Compound & System & Theory & Remark & Result \\
\hline
a-InGaO (In:Ga = 1:2) & O atom (bonded to 1 In and 2 Ga; 3.96 Å from the defect) at an O vacancy holding one H (charge +1; as H on metal; the missing O was bonded to 2 In and 2 Ga; nearest metals Ga at 1.9 Å, In at 2.1 Å, In at 2.3 Å, Ga at 2.5 Å and Ga at 3.7 Å) & r2SCAN meta-GGA & such values missed their lab check; a learned potential made the glass; the structure isn't a minimum in HSE06 & ¹⁷O NMR quadrupolar coupling parameter C_Q 4.13 MHz; EFG asymmetry parameter η 0.40 \\
amorphous 1:4:1 indium-gallium-zinc oxide & O atom (bonded to 1 In and 3 Ga at 1.93 to 2.25 Å), undefected host, quenched structure no. 5 & LAK on r2SCAN geometries & such values missed their lab check; a learned potential made the glass & ¹⁷O NMR quadrupolar coupling parameter C_Q 3.40 MHz \\
amorphous form of Ga2O3 & O atom (bonded to 3 Ga; 3.86 Å from the defect) at interstitial H (charge -1; as a hydroxyl; nearest metals Ga at 2.4 Å, Ga at 2.5 Å, Ga at 2.8 Å, Ga at 3.0 Å and Ga at 3.0 Å) & HSE06 on r2SCAN geometries & such values missed their lab check; a learned potential made the glass; metals trap two of the electrons; includes a lasting rearrangement of the glass & ¹⁷O NMR quadrupolar coupling parameter C_Q 6.18 MHz \\
amorphous 2:3:1 indium-gallium-zinc oxide & O atom (bonded to 1 In and 2 Ga; 3.81 Å from the defect) at an O vacancy holding one H (charge +1; as H on metal; the missing O was bonded to 1 In and 2 Ga; nearest metals Ga at 1.6 Å, In at 2.5 Å, Ga at 2.8 Å, Ga at 2.8 Å and In at 3.2 Å) & LAK on r2SCAN geometries & such values missed their lab check; a learned potential made the glass; includes a lasting rearrangement of the glass & ¹⁷O NMR quadrupolar coupling parameter C_Q 5.25 MHz \\